{"formula": "gas-phase reaction CF2CCHC(CF2)OH → CF2CCCCF2 + H2O", "xc": "RPBE//PBE0-D3(BJ)", "remark": "not checked against measurements", "molar reaction enthalpy at 298 K [kJ/mol]": 76.0}
{"formula": "Ga-doped rutile TiO2 with 2 Ga replacing Ti and 1 O vacancy per 8 formula units", "case": "(110) epilayer, -2% biaxial strain, most stable atomic arrangement identified, sp. gr. Cm, ideal rutile crystal axes chosen so that a ≤ b", "xc": "r2SCAN+rVV10", "remark": "not checked against measurements; for one orientation of the dopants", "unit-cell edge length a [Å]": 4.572, "b lattice parameter [Å]": 4.572, "lattice parameter c [Å]": 2.915, "V_cell/Z [Å³]": 30.40, "largest deviation of α, β or γ from 90° [deg]": 3.8}